According to r²SCAN+rVV10, PbS (100) (Fm-3m) covered by BP (110) (F-43m) has an ideal work of separation of 0.65 J m⁻², a shortest distance across the interface of 1.94 Å and a dipole-induced potential shift at the interface of 1.01 eV.

According to r²SCAN+rVV10, Pm-3m TlBr(100) on I-42m Cu2WS4(001) has an ideal work of separation of 0.25 J m⁻², a shortest distance across the interface of 3.62 Å and a dipole-induced potential shift at the interface of -0.10 eV.